{"formula": "low-density amorphous structure of InGaZnO4 at 4.75 grams per cubic centimetre", "case": "In atom (bonded to 5 O at 2.09 to 2.22 Å) (the lower in coupling of 2 such), defect-free, melt-quenched sample 2", "xc": "DFT-r2SCAN", "remark": "such values missed their lab check, which had only other elements; a learned potential made the glass", "¹¹⁵In quadrupolar coupling constant C_Q [MHz]": -119, "quadrupole asymmetry parameter η": 0.38}